Relaxed structures from a DFT study of the reaction Zn(CH3)2(g) → ZnCH3* + CH3* (dissociative adsorption; ZnCH3 goes to the Sb atom and CH3 to the Al atom) at two bonded surface atoms (bare Al and bare Sb) on clean AlSb(110)

They can include metastable forms and reference structures, such as a clean host or a free molecule. Learned potentials proposed many of the starting structures, and made any amorphous part.

A slab (Al30C2H18Sb30Zn), relaxed in r2SCAN+rVV10 with the first 24 atoms held:
81
Lattice="13.0637 0 0 0 12.3166 0 0 0 27.5" pbc="T T F"
H 2.177 3.626 6
H 6.532 3.626 6
H 10.886 3.626 6
H 2.177 9.784 6
H 6.532 9.784 6
H 10.886 9.784 6
H 0 0.912 6.114
H 4.355 0.912 6.114
H 8.709 0.912 6.114
H 0 7.071 6.114
H 4.355 7.071 6.114
H 8.709 7.071 6.114
Al 0 0 7.404
Al 4.355 0 7.404
Al 8.709 0 7.404
Sb 2.177 4.619 7.404
Sb 6.532 4.619 7.404
Sb 10.886 4.619 7.404
Al 0 6.158 7.404
Al 4.355 6.158 7.404
Al 8.709 6.158 7.404
Sb 2.177 10.777 7.404
Sb 6.532 10.777 7.404
Sb 10.886 10.777 7.404
Al 2.177 2.99 9.529
Al 2.177 9.156 9.543
Al 6.537 9.159 9.547
Al 10.881 9.16 9.547
Sb 4.361 1.464 9.602
Sb 8.709 1.458 9.614
Sb 13.056 1.464 9.602
Al 6.537 3.007 9.557
Al 10.88 3.007 9.557
Sb 4.359 7.624 9.607
Sb 8.709 7.618 9.61
Sb 13.058 7.624 9.607
Sb 2.176 4.549 11.696
Sb 2.177 10.687 11.743
Al 4.371 12.218 11.739
Al 13.046 12.218 11.74
Sb 6.537 4.525 11.77
Sb 10.88 4.525 11.771
Al 4.365 6.076 11.756
Al 8.708 6.081 11.771
Al 13.051 6.076 11.756
Sb 6.541 10.663 11.767
Sb 10.876 10.663 11.767
Al 8.709 12.237 11.778
Sb 4.374 1.499 13.884
Sb 8.708 1.518 13.939
Sb 13.043 1.497 13.884
Al 2.176 3.007 13.863
Sb 0.017 7.593 13.938
Sb 4.337 7.593 13.937
Al 6.53 3.08 14.049
Al 10.887 3.079 14.048
Sb 8.709 7.636 13.955
Al 2.177 9.179 13.971
Al 6.506 9.166 14.015
Al 10.911 9.166 14.016
Al 4.374 11.794 15.552
Al 8.708 11.777 15.576
Al 13.043 11.791 15.552
Al 8.709 5.614 15.656
Al 0.021 5.814 15.934
Al 4.333 5.815 15.934
Sb 2.178 4.146 16.244
Sb 2.178 10.543 16.297
Sb 10.905 4.35 16.411
Sb 6.513 4.352 16.412
Sb 6.528 10.503 16.353
Sb 10.888 10.502 16.354
Zn 2.177 6.718 17.027
H 5.032 7.345 17.324
H 12.373 7.299 17.344
C 0.339 7.245 17.732
C 4.017 7.241 17.735
H 0.582 8.305 17.859
H 3.744 8.288 17.904
H 4.122 6.726 18.693
H 0.266 6.758 18.707

A slab (Al30C2H18Sb30Zn), relaxed in r2SCAN+rVV10 with the first 24 atoms held:
81
Lattice="13.0637 0 0 0 12.3166 0 0 0 27.5" pbc="T T F"
H 2.177 3.626 6
H 6.532 3.626 6
H 10.886 3.626 6
H 2.177 9.784 6
H 6.532 9.784 6
H 10.886 9.784 6
H 0 0.912 6.114
H 4.355 0.912 6.114
H 8.709 0.912 6.114
H 0 7.071 6.114
H 4.355 7.071 6.114
H 8.709 7.071 6.114
Al 0 0 7.404
Al 4.355 0 7.404
Al 8.709 0 7.404
Sb 2.177 4.619 7.404
Sb 6.532 4.619 7.404
Sb 10.886 4.619 7.404
Al 0 6.158 7.404
Al 4.355 6.158 7.404
Al 8.709 6.158 7.404
Sb 2.177 10.777 7.404
Sb 6.532 10.777 7.404
Sb 10.886 10.777 7.404
Al 2.177 2.991 9.527
Al 6.53 3.006 9.55
Al 10.886 3 9.55
Al 6.528 9.159 9.548
Al 10.879 9.16 9.545
Sb 4.358 1.46 9.608
Sb 8.705 1.466 9.603
Sb 13.062 1.456 9.613
Sb -0.001 7.634 9.596
Sb 4.358 7.613 9.62
Sb 8.706 7.62 9.61
Al 2.188 9.16 9.55
Sb 2.18 4.548 11.697
Al 13.058 6.084 11.74
Sb 6.532 4.522 11.756
Sb 10.885 4.53 11.756
Al 4.369 6.083 11.792
Al 8.702 6.077 11.767
Sb 2.189 10.666 11.77
Sb 6.534 10.663 11.767
Sb 10.868 10.679 11.751
Al 0 12.202 11.751
Al 4.364 12.222 11.755
Al 8.699 12.235 11.751
Sb 4.376 1.495 13.914
Sb 8.699 1.499 13.91
Sb 13.058 1.478 13.909
Al 2.181 3.005 13.87
Sb 13.061 7.705 13.877
Al 10.885 3.034 13.995
Al 6.537 3.08 14.029
Sb 4.358 7.548 14.004
Sb 8.693 7.619 13.955
Al 2.245 9.178 14.026
Al 6.49 9.16 14.014
Al 10.851 9.203 14.004
Al 12.938 5.683 15.521
Al 8.66 5.574 15.637
Al 0.003 11.775 15.603
Al 4.362 11.77 15.575
Al 8.708 11.779 15.57
Sb 2.202 4.564 16.048
Al 4.545 6.069 16.256
Sb 6.538 10.5 16.35
Sb 6.531 4.278 16.399
Sb 10.881 4.317 16.366
Sb 2.185 10.506 16.363
Sb 10.88 10.498 16.353
Zn 1.076 2.724 17.367
H 12.378 0.967 17.892
C 4.339 7.123 17.892
H 3.436 7.738 17.873
H 5.193 7.793 18.027
C 0.194 1.362 18.41
H 0.862 0.538 18.667
H 4.288 6.468 18.766
H 12.898 1.82 19.335
